Simulation summary

Crystal; Symmetry; Theory; abs. cross section per particle volume (small sphere in water, 400–700 nm) [μm²/μm³]; abs. cross section per particle volume (small sphere in water, 700–1350 nm) [μm²/μm³]
tetragonal Nb2CoPd; P4/mmm; DFT (r2SCAN); 13; 3.4
orthorhombic Ho3Cu4Ge4; Immm; DFT (r2SCAN); 11; 5.1
tetragonal LaRu2Sn2B; P4/mmm; DFT (r2SCAN); 12; 7.1
cubic Mg3Bi; Pm-3m; DFT (r2SCAN); 13; 4.0
YCo2Ga2B; P4/mmm; DFT (r2SCAN); 15; 7.9
Hf3CuAu2Zn3; P-62m; DFT (r2SCAN); 15; 3.6
monoclinic Mo2Rh3Pt3; Pm; DFT (r2SCAN); 6.1; 2.8
orthorhombic BaCuSn2; Cmmm; DFT (r2SCAN); 20; 7.6